DFT results

Within optB86b-vdW, MgZr<sub>2</sub>Rh (P4mm) (6 GPa) is found to have an average volume per atom of 18.4 Å³/atom.

V<sub>2</sub>CuCS<sub>2</sub> (P3m1) was studied in GGA-PBEsol, where its ρ<sub>0λ</sub> within the basal plane equals 12.01 10⁻¹⁶ Ω m², its ρλ product along [001] equals 38.37 10⁻¹⁶ Ω m², its VRH Poisson's ratio equals 0.298, its polycrystalline longitudinal sound velocity equals 7.258 km/s, its S-wave velocity of the polycrystalline material equals 3.894 km/s and its Debye temperature Θ<sub>D</sub> from the average sound velocity equals 560.4 K.

Within GGA-PBEsol, La4Sc4SeS (C2/m) (remark: without LO-TO splitting) is found to have a highest Γ-point phonon frequency of 361 cm^-1.

PoTeSe<sub>4</sub> (P2/m) was studied in r2SCAN+D3(BJ), where its formation energy equals -0.06 eV per atom.

Pt<sub>4</sub>AgTi<sub>3</sub>Cu<sub>2</sub> (Pmmm) was studied in EAM (force field) (remark: doubtful: the cell and its end members may not have kept one structure), where its mixing enthalpy with respect to Pmmm Pt<sub>4</sub>AgCu<sub>5</sub> and Pmmm Pt<sub>4</sub>AgTi<sub>5</sub> equals -45.97 meV atom⁻¹.

Hf3PtSe8 (P-3m1) (+1.6% biaxial strain in the (0001) plane, other dimensions held) was studied in HSE06+D3(BJ), where its theoretical minimum vertical band gap equals 1.432 eV, its strain energy equals 6.425 meV atom⁻¹ and its average in-plane normal stress (+ tensile, − compressive) equals 2.686 GPa.

Within r²SCAN, barium digermanide (BaGe<sub>2</sub>) (P-3m1) (at the lattice parameters of BaSi<sub>2</sub>) is found to have an average DOS within approximately ±0.2 eV of the Fermi level of 0.108 states/eV per atom.

Sr<sub>2</sub>LaAl<sub>9</sub> (R-3m) was studied in LDA, where its formation energy equals -0.31 eV per atom.

Within BLYP, RuCuP (F-43m) is found to have an elastic stiffness c44 of 46.84 GPa, a VRH Poisson's ratio of 0.361, a polycrystalline longitudinal sound velocity of 5.333 km/s, a S-wave velocity of the polycrystalline material of 2.490 km/s and a Debye temperature Θ<sub>D</sub> from the average sound velocity of 341.2 K.

Within r²SCAN, IrAl2 (Fm-3m) is found to have an average volume per atom of 16.7 Å³/atom.

Within HSE, Sc<sub>2</sub>GaAl<sub>2</sub>N<sub>5</sub> (R-3m) is found to have a theoretical minimum vertical band gap of 2.730 eV and a hole conductivity effective mass (directional harmonic mean) of 0.590 m_e.

Within GGA-PBEsol, RbO2F2 (C2/m) (remark: without LO-TO splitting) is found to have a highest Γ-point phonon frequency of 1602 cm^-1.

BeCN2 (I-4m2) was studied in r2SCAN+D3(BJ), where its average electron effective mass equals 0.74 m_e.

Al<sub>2</sub>C (P6<sub>3</sub>/mmc) was studied in HSE12+SOC, where its theoretical minimum vertical band gap equals 1.365 eV.

Within WC, TiSiC<sub>2</sub> (R3m) (uniaxial [0001] strain of -1%) is found to have an average volume per atom of 11.5 Å³/atom.

Cu<sub>2</sub>ZnGeSeSTe<sub>2</sub> (Cm) (at the lattice parameters of Cu<sub>2</sub>ZnSiSeSTe<sub>2</sub>) was studied in GGA-PBEsol, where its theoretical band gap equals 0.00 eV.

CsKNa<sub>2</sub>Te<sub>2</sub> (P-3m1) was studied in vdW-DF, where its formation energy equals -1.19 eV per atom.

Within WC, B2 CoGa (Pm-3m) (uniaxial [001] strain of +2%) (remark: doubtful: the average over energy may be far from the value at the Fermi level itself, and can even change the other way) is found to have an average DOS within approximately ±0.2 eV of the Fermi level of 0.617 states/eV per atom and an avg. Fermi velocity v<sub>F</sub> of 2.854 10⁵ m/s.

NbAgCu<sub>4</sub> (F-43m) was studied in rSCAN (remark: doubtful: it includes the strain energy of another functional's geometry), where its formation energy equals 0.11 eV per atom.

Within GGA-PBEsol, YWN<sub>3</sub> (Pm) is found to have an incompressibility of 139 GPa.

Within GGA-PBEsol, HfTaNbIr (F-43m) is found to have a room-temperature resistivity of 18.9 uOhm cm.

Within vdW-DF3-opt1, palladium dioxide (PdO<sub>2</sub>) (P-3m1) is found to have an elastic stiffness c13 of 34.18 GPa, an elastic stiffness c33 of 48.79 GPa, an elastic stiffness c44 of 22.36 GPa and a VRH Poisson's ratio of 0.240.

Within PBEsol+D3(BJ), Be2SeTe (I-42d) is found to have a theoretical minimum vertical band gap of 3.611 eV.

Within PET-OMAD-S (machine-learned potential), CaPdBi (F-43m) is found to have a polycrystalline longitudinal sound velocity of 3.468 km/s, a S-wave velocity of the polycrystalline material of 1.853 km/s and a Debye temperature Θ<sub>D</sub> from the average sound velocity of 210.9 K.